Simulation summary

We ran r2SCAN meta-GGA on Pt4B [I41/amd] and found that its CIE 1976 lightness is 79, its color coordinate a* is 3, its b* is 6 and its chroma C* is 7.
When La$_4$SeBr$_5$ [C2/m, #12] is calculated with r²SCAN+rVV10, the CIE 1976 lightness is 60, the color coordinate a* is 9, the b* is 8 and the chroma C* is 12.
We ran r2SCAN meta-GGA on Zr$_5$Sb [Cmmm, #65] and found that its CIE 1976 lightness is 77, its color coordinate a* is -1, its b* is -2 and its chroma C* is 2.
When Sr$_2$MgFeO$_6$ [Fm$\bar{3}$m, #225] is calculated with r²SCAN+U, the CIE 1976 lightness is 63, the color coordinate a* is -4, the b* is -11 and the chroma C* is 12.
When Li$_4$TaO$_5$ [I4/m, #87] is calculated with r2SCAN meta-GGA, the CIE 1976 lightness is 26, the color coordinate a* is 14, the b* is -6 and the chroma C* is 16.
When Pd12AuIn3 [P4/mmm] is calculated with r2SCAN meta-GGA, the CIE 1976 lightness is 82, the color coordinate a* is -1, the b* is 4 and the chroma C* is 4.
We ran r2SCAN meta-GGA on MoPd$_4$Au [Pmmm, #47] and found that its CIE 1976 lightness is 86, its color coordinate a* is 0.00, its b* is -1 and its chroma C* is 1.
We ran r2SCAN meta-GGA on Sc$_5$CuZn$_4$ [P4/mmm, #123] and found that its CIE 1976 lightness is 74, its color coordinate a* is 1, its b* is 2 and its chroma C* is 2.
We ran r2SCAN meta-GGA on Ca3Mg4Pd4 [Immm] and found that its CIE 1976 lightness is 86, its color coordinate a* is -1, its b* is 11 and its chroma C* is 11.
We ran r2SCAN meta-GGA on Mg$_8$Au$_2$In [C2/m, #12] and found that its CIE 1976 lightness is 92, its color coordinate a* is 0.00, its b* is 1 and its chroma C* is 1.
We ran r2SCAN meta-GGA on PdHf3S6 [R-3] and found that its CIE 1976 lightness is 59, its color coordinate a* is 7, its b* is -4 and its chroma C* is 8.
When SrPt$_2$Ge$_2$ [P4/nmm, #129] is calculated with r2SCAN meta-GGA, the CIE 1976 lightness is 82, the color coordinate a* is 1, the b* is 13 and the chroma C* is 13.